DFT results

HgMnF6 (space group R-3), neutral H interstitial, 32-atom cell
functional: HSE06 hybrid DFT
calculated gap between filled and empty levels: 2.719 eV
net spin moment of the cell: 13 μB
largest spin moment on one atom: 3.452 μB

Sn2In6Mg(10-10) surface (space group P-3m1), t_film = 9.0 Å
functional: GGA-PBEsol
remark: doubtful
density of states within about 0.2 eV of the Fermi level: 0.364 states/eV per atom

NpNa4O5 (space group I4/m)
functional: PBEsol+U
largest spin moment on one atom: 1.275 μB

CsK2Cr3Te6 (space group C2/m)
functional: r2SCAN meta-GGA
hole mass (harmonic mean over directions): 0.402 m_e
shear modulus (Hill average): 21.39 GPa
Young's modulus (Hill average): 53.28 GPa
largest spin moment on one atom: 3.395 μB
energy of mixing from CsCrTe2 and KCrTe2 in the R-3m structure: 11.71 meV/atom
Poisson's ratio (Hill average): 0.246

Al12NbTi6Ta5 (space group I4/mmm)
functional: GGA-PBEsol
formation energy: -0.32 eV per atom

Ga2NiRuLa(100) surface (space group P4/nmm), t_film = 8.7 Å
functional: r2SCAN meta-GGA
surface energy: 1.38 J/m²

Sr2CaSnTe4 (space group P2/m), neutral Ca vacancy, 32-atom cell
functional: r2SCAN meta-GGA
mean outward shift of the defect site's first shell of neighbours: 0.074 Å
largest shift of a host atom: 0.170 Å

Nb3Se5 (space group P1), point defect S_{Se} (site 4 of 10), substituted fraction x = 1/30
functional: BLYP
remark: doubtful: it includes the strain energy of another functional's geometry
substitution energy: -0.36 eV